Simulation summary

1. Pb3Si2 (R-3m): PBEsol formation energy 0.42 eV per atom
2. ZnHg2Te3 (I212121): rVV10 (remark: doubtful: it includes the strain energy of another functional's geometry) formation energy -0.09 eV per atom
3. Na2HgTe2 (I4/mmm, No. 139): LDA formation energy -0.50 eV per atom
4. Li2CaThTe4 (P2/m, No. 10): optB86b-vdW (remark: doubtful: it includes the strain energy of another functional's geometry) formation energy -1.26 eV per atom